We ran DFT (r2SCAN) on Au2AsP2(041) (C2/m) and found that its surface energy γ is 0.81 J/m^2.
We ran strained cells' levels (r2SCAN, without spin-orbit coupling) on UNa2TeO7 (Ama2) and found that its deformation potential constant E_1 for electrons is 1.1 eV.
We ran r2SCAN+rVV10 on In4As3Te (I-42m) and found that its atomic volume is 31.0 Å³ per atom.
When ScBiTe3 (R3m) is calculated with DFT (r2SCAN), the bulk modulus B_0 is 23 GPa.
When ordered ZnGe0.5Si0.5N2 (Pmn21) is calculated with DFT (r2SCAN), the E_form is -0.61 eV per atom.
We ran DFT (r2SCAN) on Sc2TeO6 (P321) (remark: without LO-TO splitting) and found that its highest optical phonon frequency at Γ is 780 cm-1.
We ran HSE06+D3 on C6ON4 (P21/c) and found that its total magnetic moment per atom is 0.00 μ_B/atom.
We ran DFT (r2SCAN) on SnZnMgO4 (Imma) and found that its calculated E_gap is 2.81 eV.
We ran an index that was given by hand on GaIr2NaAs (P4/nmm) (gap: HSE06) (remark: with an index that was given by hand) and found that its mask's best-focus shift between two pitches is 10.0 nm, its thickness giving an optical density (OD) of 3 at a wavelength of 193 nm is 68 nm, its dense-line contrast of the mask is 99.8 %, its n_film(193 nm) is 4.60 and its film extinction coefficient at 193 nm is 1.39.
We ran r2SCAN+rVV10 on RhTmO3(121) (Pnma) (remark: 4f levels left out) and found that its ionisation energy is 5.23 eV.
When NbCu3Se2S2 (Cmm2) is calculated with DFT (r2SCAN), the E_form is -0.67 eV per atom.
We ran Boltzmann equation in r2SCAN on karrooite (magnesium dititanate) (Cmcm) (temperature: 300) and found that its average κ_L at room temperature (BTE, r2SCAN) is 9.94 W m-1 K-1, its lowest directional κ_L at room temperature (r2SCAN, phonon BTE) is 9.30 W m-1 K-1, its ratio of maximum to minimum directional lattice thermal conductivity at room temperature from the Boltzmann transport equation with the r2SCAN functional is 1.17, its r2SCAN Boltzmann-equation mean phonon linewidth relative to frequency at room temperature is 2.88 % and its relative coherence contribution to the lattice thermal conductivity at room temperature (BTE, r2SCAN) is 7.15 %.
When Al5NiFe (Amm2) is calculated with DFT (r2SCAN), the ħω_p (r²SCAN) is 1.90 eV, the r2SCAN resistivity of a square wire of width 8 nm at room temperature is 69.7 micro-ohm cm, the phonon-limited resistivity at 77 K from the Ziman formula (r2SCAN) is 5.44 micro-ohm cm, the Drude mean free time of electrons at room temperature from the r2SCAN functional is 27.2 fs, the temperature coefficient of the phonon-limited resistivity at room temperature in r2SCAN is 0.391 % per K and the resistivity anisotropy ρ_max/ρ_min (r2SCAN) is 2.36.
When SnGa5La3O14 (P321) is calculated with r2SCANh, of the electrons alone, at long wavelengths, the double refraction is 0.015 and the refraction index is 1.907.
We ran hybrid DFT (HSE06) on Sr2Ge3O8 (C2/m) and found that its calculated E_gap is 4.72 eV.
When ZnLiCsS2 (I-4m2) (temperature: 300, grain: 50) is calculated with Boltzmann equation in PBEsol, the isotropic average of κ_ph at room temperature from the Peierls-Boltzmann equation at the PBEsol level is 2.41 W m-1 K-1, the smallest principal value of the PBEsol BTE lattice thermal conductivity tensor at room temperature is 1.46 W m-1 K-1, the max/min anisotropy ratio of κ_lat at room temperature from Boltzmann transport calculations using the PBEsol functional is 1.98, the mean frequency-normalised phonon broadening at room temperature from Boltzmann transport with the PBEsol functional is 2.00 %, the interband tunnelling share of κ_lat at room temperature (Boltzmann equation, PBEsol functional) is 2.47 % and the mean phonon thermal conductivity κ_ph at room temperature and 50 nm grain size from the Boltzmann transport equation with PBEsol force constants is 1.51 W m-1 K-1.